First-principles data

Sn$_{3}$Ge$_{3}$Si$_{4}$ (Imm2); GFN1-xTB (tight binding); V/N 26 Å³ per atom
C15 NbCo$_{2}$, -3% equibiaxial strain in (001); PET-OMat-S (machine-learned potential); strain energy E$_{s}$ 27.12 meV atom⁻¹; ⟨σ$_{∥}$⟩ (tension positive) -11.97 GPa
LiCd$_{3}$ (P6$_{3}$/mmc); rSCAN (remark: doubtful); electronic density of states near the Fermi level (within about 0.2 eV) 0.273 states/eV per atom
Y$_{3}$Sc$_{2}$InN$_{6}$ (P3m1); PBE; calculated electronic band gap 0.5 eV
In$_{5}$P$_{2}$Sb$_{3}$ (R3m); LDA (remark: doubtful: it includes the strain energy of another functional's geometry); formation energy -0.1 eV/atom
WHfCSi (R3m), in the unit cell of WTiCSi; r2SCAN; average nearest-neighbor distance 2.240 Å; mean distance d$_{avg}$ of the 3 nearest atoms from the Hf site 2.186 Å
ZrTiSi$_{2}$ (Pmn2$_{1}$), +1% equibiaxial strain in (001); PBEsol; largest Si–ligand distance in the first coordination shell 2.929 Å; strain along the (001) plane normal -0.506 %
potassium metaniobate (Pm$\bar{3}$m); MACE-MPA-0 (machine-learned potential); E − E(Amm2) 12.54 meV atom⁻¹